Simulation summary

monoclinic Ca8IrAu2 (Cm, no. 8) by DFT (r2SCAN) -> resistivity × MFP, worst axis 51.7 ×10⁻¹⁶ Ω m²
tetragonal SrNiPdP2 (I-4m2, no. 119) by DFT (r2SCAN) -> resistivity × MFP, worst axis 15.2 ×10⁻¹⁶ Ω m²
tetragonal MnNiPt6 (P4/mmm, no. 123) by DFT (r2SCAN) -> resistivity × MFP, worst axis 10.5 ×10⁻¹⁶ Ω m²
orthorhombic TaVSn (Cmcm, no. 63) by DFT (r2SCAN) -> resistivity × MFP, worst axis 34.4 ×10⁻¹⁶ Ω m²